First-principles data

YPdAs2 in P4/nmm, (100) slab, 12.0 Å thick film
functional: r²SCAN+D3(BJ)
workfunction: 4.02 eV

ordered MoAs0.5P0.5 in P-6m2, neutral molybdenum-on-arsenic antisite (Mo_As), cell size N_atoms = 36
functional: HSE06 hybrid DFT
density of electronic states g(E) within roughly 0.4 eV on either side of the Fermi level: 0.343 states/eV per atom

Ba2UCoO6 in Fm-3m, niobium-on-uranium substitution (Nb_U), 1/4 substitution
functional: PBEsol+SOC
remark: doubtful
density of electronic states g(E) within roughly 0.4 eV on either side of the Fermi level: 0.497 states/eV per atom
net spin magnetisation per cell: 5.106 μ_B
maximum site-projected spin moment: 2.418 μ_B
largest magnitude of the atomic orbital moment μL: 0.289 μ_B

Nb3C2 in R-3c
functional: r²SCAN+SOC
density of electronic states g(E) within roughly 0.2 eV on either side of the Fermi level: 0.504 states/eV per atom